orthorhombic LaPd (010) (Cmcm) by RPBE -> adsorption energy of N by RPBE -0.76 eV
antiperovskite Y3SnC (100) by RPBE -> adsorption energy of N by RPBE -2.30 eV
monoclinic W4TcP5 (100) (C2) by RPBE -> adsorption energy of N by RPBE -0.01 eV
Os2Ir2Pt (P3m1), (0001) surface by RPBE -> adsorption energy of N by RPBE -0.09 eV, adsorption energy of O by RPBE 0.62 eV, adsorption energy of N less that of O by RPBE -0.71 eV
SmRu2CP (Cmcm), (112) surface by RPBE -> adsorption energy of N by RPBE -0.36 eV
nickelphosphide (FeNi2P), (001) surface by RPBE -> adsorption energy of N by RPBE -0.07 eV, adsorption energy of O by RPBE 0.12 eV, adsorption energy of N less that of O by RPBE -0.19 eV
tetragonal Rh2Ir2Be3 (001) (I4/mmm) by RPBE -> adsorption energy of N by RPBE -0.54 eV, adsorption energy of O by RPBE 0.55 eV, adsorption energy of N less that of O by RPBE -1.09 eV
tetragonal La2MgGe2 (100) (P4/mbm) by RPBE -> adsorption energy of N by RPBE -1.36 eV
tetragonal CeCo2GeSi (001) (I4mm) by RPBE -> adsorption energy of N by RPBE -1.14 eV
orthorhombic Pa2Ni6Ru2P (010) (Amm2) by RPBE -> adsorption energy of N by RPBE -0.87 eV
tetragonal ThIrSi (112) (I41md) by RPBE -> adsorption energy of N by RPBE -1.47 eV
ReRh2Ir2 (P3m1), (0001) surface by RPBE -> adsorption energy of N by RPBE -0.05 eV, adsorption energy of O by RPBE 0.67 eV, adsorption energy of N less that of O by RPBE -0.73 eV
PrRu2P2 (I4/mmm), (001) surface by RPBE -> adsorption energy of N by RPBE -0.39 eV
La2Ni2In (P4/mbm), (201) surface by RPBE -> adsorption energy of N by RPBE -0.57 eV
ReRh2Ir (Cmcm), (010) surface by RPBE -> adsorption energy of N by RPBE -0.56 eV, adsorption energy of O by RPBE -0.37 eV, adsorption energy of N less that of O by RPBE -0.19 eV
tetragonal CeNiBC (001) (P4/nmm) by RPBE -> adsorption energy of N by RPBE -1.02 eV, adsorption energy of O by RPBE -0.72 eV, adsorption energy of N less that of O by RPBE -0.31 eV
hexagonal ScRuP (11-21) (P-62m) by RPBE -> adsorption energy of N by RPBE -0.35 eV
orthorhombic Nb3GaN (130) (Cmcm) by RPBE -> adsorption energy of N by RPBE -1.40 eV
orthorhombic Nb3GeN (130) (Cmcm) by RPBE -> adsorption energy of N by RPBE -1.04 eV
orthorhombic LaNiGa2 (131) (Cmmm) by RPBE -> adsorption energy of N by RPBE -0.89 eV
CsCl-type ZrRu (110) by RPBE -> adsorption energy of N by RPBE -0.94 eV
LaRh6AlGe3 (P-6m2), (20-21) surface by RPBE -> adsorption energy of N by RPBE -0.46 eV, adsorption energy of O by RPBE -0.31 eV, adsorption energy of N less that of O by RPBE -0.14 eV
LuCoNi (Imma), (011) surface by RPBE -> adsorption energy of N by RPBE -0.83 eV
orthorhombic Co2Ni3IrP3 (131) (Amm2) by RPBE (remark: relaxed again to a volume 8% larger than its try's) -> adsorption energy of N by RPBE 0.26 eV, adsorption energy of O by RPBE 0.39 eV, adsorption energy of N less that of O by RPBE -0.13 eV